Q: What does r2SCAN ΔSCF on r2SCAN+rVV10 geometries give for a surface Zr atom (bonded to H and 6 O; 1.3 Å below the adsorbate-free surface's top heavy atom) beside reacted SiHMe3 (split into C3H9Si (on O) and H (on Zr)) on bare monoclinic ZrO2(-111) (coverage 0.75 per nm²) (remark: its lab check passed, but had no case like this; other products may be lower; less sure for a transition metal in a compound)?
A: The core-level Zr 3d5/2 binding-energy shift (relative to the substrate's own line) is -0.31 eV, the initial-state part of the Zr 3d5/2 shift (relative to the substrate's own line) is -0.27 eV and the final-state (screening) part of the Zr 3d5/2 shift (relative to the substrate's own line) is -0.04 eV.